Computed values

DD-RSH-CAM gives interstitial C in HfO2 (P42/nmc) (remark: a lower state may be missing; a further charge may be stable; this method missed its lab check) a highest stable charge of 4 e and a lowest stable charge of 0.00 e. r2SCAN+rVV10 predicts that a gain peak (mostly the antisymmetric Si-O stretch of O bonded to two Si) in the infrared difference spectrum (after less before, reacting groups only, field normal to the surface, 20 cm-1 line width) of the step O-H* + SiMe3(NMe2) → O-SiMe2(NMe2)* + CH4 on amorphous SiO2 with 4.1 OH per nm² (1.5 nm² cell) (remark: such values missed their lab check in r2SCAN+rVV10; one small patch, and a learned potential made the glass; noisy force constants; the product may have lower forms) has a harmonic wavenumber of 1133 cm-1. rev-vdW-DF2 predicts that hydrogen interstitial embedded in the layer of an unsupported 2H-WSe₂ monolayer (remark: not checked against measurements) has a formation energy when neutral (from H2 gas) of 1.37 eV. DFT-r2SCAN predicts that a Ga atom (neighbours O at 1.82, 1.84, 1.85 and 1.85 Å; nearest metal Ga at 3.07 Å) in a-Ga-Zn-O (cation ratio Ga:Zn = 5:1) (melt-quench model no. 1, without defects) (remark: not checked against measurements; a learned potential made the glass) has an initial-state Ga 1s binding-energy shift (relative to its element's mean in the defect-free film) of 0.21 eV.